According to ωB97M-V/SMD//B3LYP-D4, the first intermediate in the aqueous oxidation of the Si-P bond of SiH2(OH)-PH2 (a cluster model of phosphorus-doped silicon) by H2SO5 (3 further explicit waters, etchant at 1 mol/L, its parts already together, multistep oxidation; at this point: with the bond whole after the oxidant has split) has a Wiberg bond index of the Si–P bond to the leaving group of 0.79, an IAO atomic charge at the Si centre of 1.03 e and an intrinsic atomic orbital (IAO) charge of the departing phosphorus of 0.94 e. At the ωB97M-V/SMD//B3LYP-D4 level, the first transition state in the aqueous oxidation of the Si-P bond of SiH2(OH)-PH2 (a cluster model of phosphorus-doped silicon) by H2O2 with HCl (3 further explicit waters, etchant at 1 mol/L, its parts already together, multistep oxidation; at this point: Si-O forms and 2 H transfers) shows a Wiberg bond index of the Si–P bond to the leaving group of 0.97, an IAO atomic charge at the Si centre of 0.95 e, an intrinsic atomic orbital (IAO) charge of the departing phosphorus of -0.15 e and a Wiberg bond index of the forming Si–O bond of 0.24.